compound; symmetry; system; method; remark; surface energy [J/m2]
Ir4CoAl5(110); P4/mmm; 6.3 Å thin film; DFT (r2SCAN); doubtful; 2.26
CaGa3Al(100); I4mm; 8.6 Å thin film; DFT-PBEsol; -; 0.78